Simulation summary

Task: estimate the HSE12 result for the (001) facet of BaAg$_2$GeS$_4$ in No. 23 (d$_{slab}$ = 4.0 Å).
Answer: calculated direct band gap 3.516 eV

Task: estimate the r2SCAN+D3(BJ) result for a free-standing 2D crystal of La$_2$GeI$_2$ in No. 164 (3-layer) (remark: doubtful).
Answer: direction-averaged hole mass m$_h$ (harmonic mean) 0.434 m_0